Calculated properties

(110)-oriented tetragonal NaAuC$_{2}$ surface [P4/mmm], 10.5 Å thick film by HSE06 => ionization potential 6.15 eV
rhombohedral K$_{2}$ScTlI$_{6}$ [R3], selenium on the iodine site (site 2 of 2), 1 out of 24 by PBEsol => substitution energy 1.78 eV
(001)-oriented orthorhombic Sc$_{3}$Se$_{2}$S surface [Immm], 22.8 Å thick film by PBEsol => work function 3.24 eV
YMn2GeSi [I4mm], (100) surface, 5.8 Å film by PBEsol+DMFT => largest lasting moment of a d shell in the paramagnet 3.001 μB, largest instantaneous moment of a d shell 3.257 μB
(11$\bar{2}$0)-oriented trigonal Cd$_{3}$STe$_{2}$ surface [P3m1], 11.1 Å thick film by PBEsol+D3(BJ) => ionization potential 5.40 eV
(110)-oriented tetragonal SrPdTe surface [I4$_{1}$md], 9.4 Å thick film by PBEsol => electron affinity 3.26 eV
(11$\bar{2}$0)-oriented trigonal KIrS$_{2}$ surface [P$\bar{3}$m1], 11.0 Å thick film by optB88-vdW => calculated smallest direct gap 0.429 eV
In5N2P3 [Cm], neutral P interstitial, 30-atom cell, from the pure elements by HSE06 (remark: doubtful: it includes the strain energy of another functional's geometry) => formation energy 2.66 eV
(110)-oriented tetragonal Sc$_{5}$ZrAu$_{4}$ surface [P4/mmm], 9.4 Å thick film by HSE06 => work function 3.57 eV
Y3Pt2Au3 [P31m], Zr substituting for Y, 1 in 9 by rMS-RPBEl => density of states within about 0.4 eV of the Fermi level 0.553 states/eV per atom
monoclinic AgGeSeS$_{2}$ [C2/m], atomically thin sheet, 2L by LDA => work function 5.35 eV
trigonal Ta$_{6}$CoSn$_{2}$ [P31m], bismuth on the tin site, 1 out of 6 by PBEsol => density of states within about 0.4 eV of the Fermi level 0.685 states/eV per atom